1. Cs2MnFeC6N6 (Fm-3m): PBEsol atomic volume 15 Å³ per atom
2. Li2Bi2ZrO4Se2 (I4/mmm): r2SCAN+D3(BJ) orientationally averaged effective hole mass (harmonic average) 0.663 m_e
3. AlFe$_6$GaSi$_4$ (P6/mmm): rVV10 net spin moment 0.7 μB per atom
4. LaTi7O12 (Im-3): MACE-MPA-0 (machine-learned potential) atomic volume 11 Å³ per atom